DFT results

With r2SCAN meta-GGA, we obtain for the point defect P_i in moly disilicide (MoSi2) (I4/mmm, #139) (most favorable position, P surrounded by 4 Si and 4 Mo atoms) a lowest of the three local vibrational mode energies of P (host atoms fixed) of 42 meV, a second-lowest of the three local vibrational mode energies of P (host atoms fixed) of 55 meV and a highest vibrational mode energy ħω of P (host atoms fixed) of 55 meV.
Calculations on phosphorus trapped by the tantalum vacancy in tantalum disilicide (TaSi2) (P6222, #180) (P with 7 Si and 2 Ta neighbors) with r2SCAN meta-GGA yield a lowest of the three local vibrational mode energies of P (host atoms fixed) of 19 meV, a second-lowest of the three local vibrational mode energies of P (host atoms fixed) of 26 meV and a highest vibrational mode energy ħω of P (host atoms fixed) of 37 meV.